Simulation summary

Compound & System & Functional & Remark & KIE (kH/kD) of the forward reaction at 125 °C & KIE (kH/kD) of the forward reaction at 400 °C & kr,H/kr,D at 125 °C & kr,H/kr,D at 400 °C \\
\hline
an O vacancy near the interface of amorphous Al2O3 on amorphous SiO2 & 1.2 Å into the amorphous Al2O3 from interface 2, total charge +1, reaction: H in the O vacancy → the vacancy + H on a nearby anion & r2SCAN + harmonic transition-state theory & one path at one site in one model; may include a change elsewhere in the stack; more than one step, with one saddle converged; only H's modes are counted; no tunnelling; not checked against measurements & 2.1 & 1.7 & 3.8 & 2.4 \\